gaseous AuMe3(CNMe), CNMe: methyl isocyanide by PBE0-D3(BJ) => minimum Au-C distance from the central atom to a ligand 1.998 Å, longest Au–C distance from central atom to ligand 2.114 Å, IAO charge on the central Au 1.05 e, Q_Bader of the central Au 0.50 e
gaseous AuMe(vtms), vtms: vinyltrimethylsilane by PBE0-D3(BJ) => minimum Au-C distance from the central atom to a ligand 2.039 Å, longest Au–C distance from central atom to ligand 2.235 Å, IAO charge on the central Au 0.44 e, Q_Bader of the central Au 0.13 e